Simulation summary

| Crystal | Space group | System | Functional | Remark | Result |
|---|---|---|---|---|---|
| elementary step MoBr$_4$* → MoBr$_3$* + Br* on C$_2$H$_5$-covered Mo(110) with 3.6 preadsorbed C$_2$H$_5$ per nm² | - | 1.12 nm² cell | harmonic transition-state theory on RPBE//rev-vdW-DF2 | an adsorbed state may be short-lived; the saddle has no imaginary mode on a rigid slab; an earlier saddle may be higher; may be too fast, as any rise to the separated fragments isn't counted; further bonds break past the saddle | log10 of the forward rate constant in s⁻¹ at 200 °C 11.1; log10 of the forward rate constant in s⁻¹ at 300 °C 11.4; log10 of the forward rate constant in s⁻¹ at 400 °C 11.6 |
| NiSi$_2$ | - | open ledge with line direction [11-2] on the (111)-oriented surface, fluorite structure, unreconstructed, terrace ending in a whole Si-Ni-Si layer, one layer high, from the vicinal (597) surface with terraces 13.3 Å wide, second lowest-energy edge termination in PBEsol at midway chemical potentials, whose least coordinated atom is Si with 5 neighbours, with 1 more Si atom per period than the crystal and its terraces would have | RPBE on rescaled PBEsol geometries | such dipoles came out smaller than the few measured ones | step-induced dipole moment μ per edge repeat (μ > 0 lowers the work function) -0.237 D |
| gaseous ScH(NEtMe)2 | - | name: bis(ethylmethylamido)hydridoscandium | binary-encounter-Bethe (BEB) theory on Hartree-Fock orbitals with an ωB97M-V threshold | not checked against measurements | total ionisation cross section σ$_{ion}$ for 50 eV electrons 23.4 Å²; total ionisation cross section σ$_{ion}$ for 70 eV electrons 24.8 Å²; total ionisation cross section σ$_{ion}$ for 100 eV electrons 24.2 Å²; total ionisation cross section σ$_{ion}$ for 200 eV electrons 19.2 Å²; total ionisation cross section σ$_{ion}$ for 500 eV electrons 11.3 Å²; total ionisation cross section σ$_{ion}$ for 1000 eV electrons 6.84 Å² |
| wurtzite AlN | P63mc | Ca on Al's site next to Zn on Al's site, charge +1, spin 3/2, about Cs symmetry | PBEsol on HSE06 geometries | a state with opposed spins is lower; the ground state is unsure | total net spin on aluminum atoms 0.05 electrons; total net spin on calcium atoms 0.10 electrons; total net spin on nitrogen atoms 2.78 electrons; total net spin on zinc atoms 0.07 electrons |
| a single Y adatom on bare β-Si3N4(0001) | - | - | GGA-PBEsol | the same calculation in r2SCAN+rVV10 missed its lab check on barriers; the adatom is metastable, as it's lower once it enters or rearranges the surface; it may sink or react before it hops; the surface is metastable, as it has a lower form | lowest-barrier direction's hop activation energy 2.077 eV |
| perovskite cell of 8 BaZrO$_3$ units with co-substitution of 1 Zr by Al and 1 O by F | - | lowest arrangement found, stress-free, space group P4, pseudocubic axes a ≤ b ≤ c | PBEsol on r2SCAN+rVV10 geometries | not checked against measurements; its symmetry isn't settled | average aluminum Born charge along a 3.83 e; average Born effective charge of Al along the b axis 3.83 e; ⟨Z*$_{cc}$⟩ of Al 3.23 e; average oxygen Born charge along a -2.87 e; average Born effective charge of O along the b axis -2.87 e; ⟨Z*$_{cc}$⟩ of O -2.79 e |
| gaseous Ni(CO)3(py) | - | name: tricarbonyl(pyridine)nickel | binary-encounter-Bethe (BEB) theory on G0W0 levels//ωB97X-D3(BJ) | not checked against measurements | electron-impact ionisation rate coefficient for Maxwellian electrons at kT = 2 eV 9.9e-16 m³/s; electron-impact ionisation rate coefficient for Maxwellian electrons at kT = 3 eV 6e-15 m³/s; electron-impact ionisation rate coefficient for Maxwellian electrons at kT = 5 eV 3.3e-14 m³/s; electron-impact ionisation rate coefficient for Maxwellian electrons at kT = 10 eV 1.7e-13 m³/s |
| reaction (CH3)2NNH2* → N(CH3)2* + NH2* on Ir(111) precovered with 1.9 (MeCp) per nm² | - | 1.61 nm² cell | harmonic transition-state theory on optB88-vdW//rev-vdW-DF2 | the same calculation in rev-vdW-DF2 missed its lab check on clean surfaces' barriers; may be too fast, as any rise to the separated fragments isn't counted | log10 of the forward rate constant in s⁻¹ at 200 °C 9.5; log10 of the forward rate constant in s⁻¹ at 300 °C 10.0; log10 of the forward rate constant in s⁻¹ at 400 °C 10.3 |
| MoS$_2$ monolayer with an Cl adatom density of 8.6 nm⁻² | - | reaction 1/2 Cl2(g) → Cl(surface), 1.40 nm² cell | r2SCAN+rVV10 | not checked against measurements; a rebuilt layer, which a real surface needn't reach; its electronic state is in doubt | incremental reaction energy, averaged from 2.9 per nm² up to this coverage -0.21 eV |
| 2H-WSe$_2$ | - | $\mathrm{Re_{W}}$–$\mathrm{H_{i}}$, 2H polytype, at the measured lattice, charge +1, C2v symmetry | r²SCAN | - | ⟨d(H–W)⟩ (defect H, 2 neighbors, 72-site cell, 1 k-point) 1.837 Å; total magnetic moment (spin contribution) 1 μB |
| MoSi$_2$ | I4/mmm | $\mathrm{V_{Si}}$ | r2SCAN + transition-state theory with r2SCAN vibrations | this method missed its lab check on diffusion in compounds | lg D of the migrating defect in the [001] direction (c axis), D in cm² s⁻¹, 300 °C -12.9 |
| GaSb | F-43m | Ga recoil, bonded to 4 Sb, 144-atom cell at 0 K, kicked along [-1 1 0.2], 43° from pointing at a bonded neighbour, on a line that passes 0.6 Å from the Ga atom 4.3 Å ahead, one trajectory after a recoil of 7.57 eV | PBEsol on r2SCAN geometries | not checked against measurements | trajectory's peak potential energy above that of the defect-free crystal 5.65 eV |